According to r2SCAN, interstitial C near the SiO2 interfaces with the +c and −c polar faces of 4H-SiC (interface model 3) (3.6 Å into the 4H-SiC from interface 2, the C face, (000-1), of 4H-SiC against SiO2, bonded to 1 C + 3 Si at charge +2, bonded to 1 C + 3 Si at charge -2) (remark: one site in one model; shallow levels aren't counted; includes a wider rearrangement of the stack; its depth differs with its charge) has a stable charge state in the p-type limit (E_F at the top of the 4H-SiC valence band) of 2 e and a stable charge state for E_F at the 4H-SiC conduction band minimum of -2 e.